First-principles data

Task: estimate the r²SCAN result for orthorhombic Sc6Ir5Al [No. 71].
Answer: colour parameter L* 74, a* value 7, CIE b* 16 and chroma in the CIE L*a*b* colour space 17